Calculations on TmCo6Ge6 in P6/mmm with r2SCAN yield a colour CIELAB (L*) of 74, a colour CIELAB (a*) of 0.00, a colour CIELAB (b*) of -1 and a colour CIELAB (C*) of 1.
Calculations on NaInWF6 in P-31c, #163 with r2SCAN + spin-orbit coupling (remark: may be wrong, to judge by measurements) yield a spin magnetisation of 0.14 T.